atomic N adsorbed on GaN(0001), with H on three in four of the top Ga atoms (coverage 0.95 per nm², reacted: NH2 (with H2 from the surface, on Ga)) was studied in ωB97M-V//r²SCAN+rVV10 (remark: not checked against measurements; the slab has an unscreened polarization field; other products may be lower), where its reactive adsorption energy from the gas (negative if exothermic) equals -4.81 eV.